Calculated properties

| Compound | Case | Theory | Remark | Result |
|---|---|---|---|---|
| amorphous In-Ga-O with In:Ga = 1:2 | In atom (neighbours O at 2.13, 2.13, 2.13, 2.17, 2.34 and 2.51 Å; nearest metal Ga at 3.17 Å; 4.41 Å from the defect) at an O vacancy holding one H (charge 0; as H on metal; the missing O was bonded to 3 Ga; nearest metals Ga at 1.6 Å, Ga at 1.9 Å, Ga at 2.3 Å, In at 3.3 Å and In at 3.7 Å) | LAK on r2SCAN geometries | not checked against measurements; a learned potential made the glass; it may ionize in a larger cell; the isotropic part lacks core polarization; this form is never the stable one in HSE06 | isotropic part of the ¹¹⁵In hyperfine tensor 194 MHz; ¹¹⁵In HFCC (smallest-magnitude principal component) 191 MHz; principal ¹¹⁵In hyperfine coupling constant of intermediate magnitude 191 MHz; largest-magnitude principal value of the ¹¹⁵In hyperfine tensor 199 MHz |
| formation of IrF$_5$* and F* from IrF$_6$* on the Al/Ir-terminated IrAl(110) slab with CH$_3$CH(CH$_2$)CH$_3$ preadsorbed at a surface density of 2.9 nm⁻² | supercell area of 1.02 nm² | harmonic transition-state theory on rev-vdW-DF2 | this method missed its lab check on clean surfaces' barriers; may be too fast, as any rise to the separated fragments isn't counted | log10 k$_{fwd}$ (s⁻¹) at 200 °C 11.4; log10 k$_{fwd}$ (s⁻¹) at 300 °C 11.6; log10 k$_{fwd}$ (s⁻¹) at 400 °C 11.8 |